Calculated properties

Q: What does PBEsol give for the (11-20) ordered Zr0.5Ti0.5N surface (space group P-6m2, No. 187) (9.2 Å film)?
A: The surface energy is 2.92 J/m².

Task: estimate the MACE-MPA-0 (machine-learned potential) result for the (1 1 0) CsCl-type MgLa surface (14.0 Å film).
Answer: surface energy 0.68 J/m²

Task: estimate the PBEsol result for the (1 1 0) chalcopyrite CuInSe2 surface (space group I-42d, No. 122) (4.1 Å film).
Answer: surface energy 0.36 J/m²

Task: estimate the PBEsol result for the (11-20) PbSb2O6-type CaSb2O6 surface (space group P-31m, No. 162) (10.5 Å film).
Answer: surface energy 1.35 J/m²

Task: estimate the r2SCAN result for the (11-20) w-BN surface (10.2 Å film) (remark: doubtful: it includes the strain energy of another functional's geometry).
Answer: surface energy 2.39 J/m²

Task: estimate the PBE+rVV10L result for the (0 1 0) VWSi4 surface (space group Cmmm, No. 65) (11.7 Å film) (remark: doubtful: it includes the strain energy of another functional's geometry).
Answer: surface energy 2.65 J/m²

Task: estimate the PET-OMat-S (machine-learned potential) result for the (10-10) surface of CoNi2Si6 (space group P-3m1) (13.0 Å film).
Answer: surface energy 1.47 J/m²

Task: estimate the PET-OMat-S (machine-learned potential) result for the (0 1 0) ordered NiGe0.5Si0.5 surface (space group Pmn2_1, No. 31) (10.7 Å film).
Answer: surface energy 1.54 J/m²

Q: What does r2SCAN give for the (1 0 0) Ga3AsSb2 surface (space group I-4m2, No. 119) (4.2 Å film)?
A: The surface energy is 0.48 J/m².

Q: What does PET-OMat-S (machine-learned potential) give for the (1 1 0) MoAs surface (space group I4_1md, No. 109) (5.9 Å film)?
A: The surface energy is 1.46 J/m².

Task: estimate the LDA result for the (1 0 0) LiMnPO4 surface (space group I-4, No. 82) (7.2 Å film) (remark: doubtful: it includes the strain energy of another functional's geometry).
Answer: surface energy 0.83 J/m²

Q: What does MACE-MPA-0 (machine-learned potential) give for the (0 0 1) Hf2TaC3 surface (space group I4/mmm, No. 139) (13.7 Å film)?
A: The surface energy is 2.07 J/m².

Task: estimate the MEAM (force field) result for the (10-10) L11 CoPt surface (6.2 Å film).
Answer: surface energy 2.40 J/m²

Q: What does PBE give for the (11-20) L1₁-ordered PtCu surface (5.5 Å film)?
A: The surface energy is 1.87 J/m².

Task: estimate the PBEsol result for the (1 0 0) ordered Al0.75In0.25 surface (space group I4/mmm, No. 139) (4.2 Å film).
Answer: surface energy 0.81 J/m²

Task: estimate the BLYP result for the (0 0 1) PdNi5Al6 surface (space group C2/m, No. 12) (12.3 Å film) (remark: doubtful: it includes the strain energy of another functional's geometry).
Answer: surface energy 1.04 J/m²